| crystal | symmetry | system | functional | work function [eV] |
|---|---|---|---|---|
| Ag4Cu3 | I4mm | (100) surface, 4.2 Å film | hybrid DFT (HSE06) | 4.1 |
| TiAl5 | C2/m | (010) surface, 12.8 Å film | hybrid DFT (HSE06) | 3.9 |
| YSc2CuAl3Ge2 | Amm2 | (110) surface, 7.6 Å film | DFT (r2SCAN) | 3.7 |
| LaRhGa | - | (10-10) film, about 12 Å thick (on the ordered crystal's own axes) | DFT-PBEsol | 2.7 |
| Sc3Ir2Ga4 | - | slab cut parallel to the (001) plane, ~14 Å thick, indexed on the ordered crystal's axes | rev-vdW-DF2 | 4.3 |
| SrCaInN | Cmcm | (110) face, film thickness 10.6 Å | r2SCAN+SOC | 2.6 |
| RbMnSe2 | I-4m2 | (100) face, film thickness 7.9 Å | DFT (LDA) | 4.3 |
| Sc2Pd3Sn2 | R3m | (11-20) surface, 4.5 Å film | DFT (LDA) | 3.9 |